{"compound": "ScGaAl3", "space_group": "Cmmm", "method": "GGA-PBEsol", "density [g/cm³]": 3.89, "states at Fermi level [per eV per atom]": 0.31}
{"compound": "Ca3Au2Zn4Ga5", "space_group": "Immm", "method": "r²SCAN", "density [g/cm³]": 7.08, "energy above competing phases [meV/atom]": 46, "cohesive energy [eV/atom]": 2.83, "states at Fermi level [per eV per atom]": 0.33}
{"compound": "In₃AsSe₃", "space_group": "Pmm2", "method": "r2SCANh", "computed band gap [eV]": 1.08}
{"compound": "Bi₂BrCl", "space_group": "C2/m", "method": "HSE", "computed least direct gap [eV]": 0.69}
{"compound": "rock-salt ScS", "space_group": "Fm-3m", "method": "DFT-LDA", "repulsion by spin fluctuations μₛ": 0.10}
{"compound": "Na₂PdS₂", "space_group": "Cmc2₁", "method": "r2SCAN+rVV10", "energy of formation [eV/atom]": -0.99}
{"compound": "ZrOsTe", "space_group": "F-43m", "method": "GGA-PBE", "volume [Å³/atom]": 21.4}
{"compound": "DyPt₂Be₃", "space_group": "P6/mmm", "method": "r²SCAN", "energy above competing phases [meV/atom]": 85, "states at Fermi level [per eV per atom]": 0.32}
{"compound": "YZnAsO", "space_group": "R3̄m", "system": "temperature: 300", "method": "Boltzmann equation in PET-MAD (on a structure that the potential relaxed and DFT didn't)", "mean lattice thermal conductivity at 300 K by the Boltzmann equation in a learned potential [W/(m K)]": 5.40, "lattice thermal conductivity in its best direction at 300 K by the Boltzmann equation in a learned potential [W/(m K)]": 6.00, "lattice thermal conductivity in its worst direction at 300 K by the Boltzmann equation in a learned potential [W/(m K)]": 4.00, "ratio of the best direction's lattice thermal conductivity to the worst's at 300 K by the Boltzmann equation in a learned potential": 1.50, "mean lattice thermal conductivity with one isotope of each element at 300 K by the Boltzmann equation in a learned potential [W/(m K)]": 5.40, "mean width of the phonons, as a share of their frequency, at 300 K by the Boltzmann equation in a learned potential [%]": 2.7}
{"compound": "CuS", "space_group": "R3̄m", "measured": "CuS (P63/mmc): cohesive energy = 668 kJ/mol (heats of formation); CuS (covellite, P63/mmc): density = 4.68 g/cm³ (specific gravity)", "method": "r2SCAN+rVV10", "density [g/cm³]": 4.66, "energy above competing phases [meV/atom]": 113, "cohesive energy [eV/atom]": 3.78, "states at Fermi level [per eV per atom]": 0.57}
{"compound": "CsAgF₃", "space_group": "I4/mcm", "method": "r²SCAN", "density [g/cm³]": 5.53, "energy above competing phases [meV/atom]": -40, "cohesive energy [eV/atom]": 3.32}
{"compound": "VRuSi", "space_group": "Pnma", "method": "GGA-PBE", "density [g/cm³]": 7.28, "energy above competing phases [meV/atom]": 108, "cohesive energy [eV/atom]": 6.05, "states at Fermi level [per eV per atom]": 1.12}